Simulation summary

a rearranged form of amorphous Si3N4 with F and NH, after adsorbing 6.9 HF per nm², 1.16 nm² cell by rev-vdW-DF2//r2SCAN+rVV10 (remark: a rebuilt layer, which a real surface needn't reach; one patch of a glass that a learned potential made) -> vacuum level shift relative to the unmodified surface, referenced to the electrostatic potential deep in the slab -0.18 eV